Simulation summary

Task: estimate the BEEF-vdW result for cubic cadmium fluoride.
Answer: longitudinal acoustic velocity (vL) 4.48 km/s, transverse sound velocity 2.08 km/s and Debye characteristic temperature 279 K
Measurements on CdF2 (Fm-3m) find a longitudinal speed of sound of 4.838 km/s (fluorite, 295 K, Hill average of single-crystal constants, ultrasonic pulse), a transverse speed of sound of 2.26 km/s (fluorite, 295 K, Hill average of single-crystal constants, ultrasonic pulse) and a Debye temperature of 321.9 K (fluorite, 295 K, from elastic constants, Hill average of single-crystal constants, ultrasonic pulse).

Task: estimate the PBE+D3 result for AlB2-type MgB2 [P6/mmm].
Answer: longitudinal acoustic velocity (vL) 11.0 km/s, transverse sound velocity 6.87 km/s and Debye characteristic temperature 1047 K
In the lab, it shows a Debye temperature of 1050 K (calorimetric, specific heat).